First-principles data

| formula | space group | case | theory | remark | result |
|---|---|---|---|---|---|
| AlB4P3As2 | No. 160 | - | PET-OMAD-S (machine-learned potential) | - | ΔE_f -0.18 eV/atom |
| BiCuSeO | P4/nmm | -1.5% biaxial strain in the (001) plane | r2SCAN0 | - | calculated lowest direct bandgap 2.566 eV |
| Hg2Zn3S4Se | R3m | - | PET-OMAD-S (machine-learned potential) | - | Voigt–Reuss–Hill shear modulus 23.10 GPa; Hill-averaged Young's modulus 61.90 GPa; elastic stiffness constant C11 92.47 GPa; elastic stiffness constant C12 49.89 GPa; elastic stiffness constant C13 43.97 GPa; elastic stiffness constant C33 123.4 GPa |
| Cu2Al2S2TeSe | No. 1 | - | DFT-r2SCAN | - | atomic volume 21.2 Å³/atom |
| AuSnAs | R3m | - | PET-OMat-S (machine-learned potential) | - | ΔE_f -0.02 eV/atom |
| VPbO2 | No. 166 | uniaxial ε_[1-100] = +3%, ε_⊥ = 0 | DFT-HSE06 | - | mean density of states in a window of roughly ±0.2 eV centred on E_F 0.102 states/eV per atom; spin polarization near the Fermi level 23.29 %; largest local spin magnetic moment μ_spin 1.700 Bohr magnetons; axial stress under uniaxial loading (tensile positive) 2.508 GPa |
| NaAg2ScCl6 | No. 148 | uniaxial ε_[1-100] = +2%, ε_⊥ = 0 | DD-r2SCANH | doubtful: differences from other cells or methods may come from unequal k-meshes, smearings or other settings | calculated lowest direct bandgap 6.180 eV |
| Sr2Ru4Si3Ge | No. 38 | at 7.5 gigapascals | DFT-HSE06 | - | atomic volume 17.0 Å³/atom |
| TaMo2N | No. 12 | - | rev-vdW-DF2 | - | mean density of states in a window of roughly ±0.2 eV centred on E_F 0.564 states/eV per atom; avg. Fermi velocity v_F 4.837 10⁵ m/s |
| VPtAl2 | No. 123 | - | DFT-HSE06 | - | lowest zone-centre optic mode frequency (negative when imaginary) 140.9 cm-1 |
| K2Cd2OSe2 | No. 12 | - | DFT-HSE06 | - | mass density 4.374 g cm⁻³; average nearest-neighbour interatomic distance 2.489 angstrom; unit-cell parameter a 13.16 angstrom; lattice parameter b 4.237 angstrom; cell parameter along the c axis 7.612 angstrom; angle between the a and c axes of the conventional cell 121.4 deg |
| YTi5Al4 | No. 123 | at the lattice parameters of YSc5Al4 | PBEsol+SOC | - | calculated band gap E_g 0.00 eV |